Calculated properties

orthorhombic InAlAu12Pd2 (Cmmm) / PBEsol / DOS within ~0.4 eV of E_F 0.337 states/eV per atom / largest normal-mode wavenumber at the simulation cell's Brillouin-zone center 193.1 cm^-1 / excess enthalpy over a mechanical mixture of I4/mmm PdAu6In and I4/mmm PdAu6Al 5.660 meV atom⁻¹